| crystal | symmetry | system | theory | result |
|---|---|---|---|---|
| tetragonal Ba2AgIn7 | No. 115 | neutral vacancy on the indium sublattice (site 1 of 5), 30-atom cell | rev-vdW-DF2 | density of states within about 0.4 eV of the Fermi level 0.441 states/eV per atom |
| trigonal MnNi3Zn2 | No. 164 | - | SOGGA | density of states within about 0.4 eV of the Fermi level 0.556 states/eV per atom; spin polarisation near the Fermi level -17.80 %; largest spin moment on one atom 3.269 μB |
| monoclinic BaPtGa3 | No. 15 | - | HSE12s | density of states within about 0.4 eV of the Fermi level 0.366 states/eV per atom |
| monoclinic Zr2TiVTe8 | No. 12 | - | r²SCAN+D3(BJ) | density of states within about 0.4 eV of the Fermi level 0.395 states/eV per atom; spin polarisation near the Fermi level 37.74 %; largest spin moment on one atom 1.782 μB |
| monoclinic Sc4IrCu2In | No. 12 | - | r²SCAN+SOC | density of states within about 0.4 eV of the Fermi level 0.578 states/eV per atom |
| monoclinic Sc6Sb5Se | No. 12 | neutral vacancy on the antimony sublattice (site 1 of 3), 36-atom cell | HISS | density of states within about 0.4 eV of the Fermi level 0.256 states/eV per atom |
| Ir3NiSi2 | Pmc21 | - | vdW-DF-cx | density of states within about 0.4 eV of the Fermi level 0.589 states/eV per atom |
| AlB2-type scandium diboride | No. 191 | substitutional tungsten on the scandium site, 1 in 8 | PBEsol | density of states within about 0.4 eV of the Fermi level 0.224 states/eV per atom |